Calculated properties

Q: What does rev-vdW-DF2 give for MoSeTe (space group P-6m2) (-2% equibiaxial strain in (0001))?
A: The strain normal to the (0001) plane is 1.033 %.

Task: estimate the rev-vdW-DF2 result for SiC (space group P-6m2) (+1.2% biaxial strain in the (0001) plane).
Answer: strain normal to the (0001) plane -0.278 %

Q: What does GGA-PBE give for MgFeO3 (space group R-3) (+4.5% equibiaxial strain in (0001))?
A: The strain normal to the (0001) plane is -3.294 %.

Task: estimate the GGA-PBEsol result for ZnRuP2 (space group R3m) (+2.4% equibiaxial strain in (0001)).
Answer: strain normal to the (0001) plane -2.618 %

Task: estimate the GGA-PBEsol result for TaSiC2 (space group P63mc) (+1.5% equibiaxial strain in (0001)).
Answer: strain normal to the (0001) plane -0.807 %

Q: What does rev-vdW-DF2 give for CdGeSb2Te5 (space group P3m1) (-1% equibiaxial strain in (0001))?
A: The strain normal to the (0001) plane is 1.121 %.

Task: estimate the PBE+D3(BJ) result for TiMoS2Te2 (space group P-6m2) (+1.5% equibiaxial strain in (0001)).
Answer: strain normal to the (0001) plane -0.871 %

Task: estimate the r²SCAN result for TiTa2Nb3N6 (space group P3m1) (+1.6% equibiaxial strain in (0001)).
Answer: strain normal to the (0001) plane -0.495 %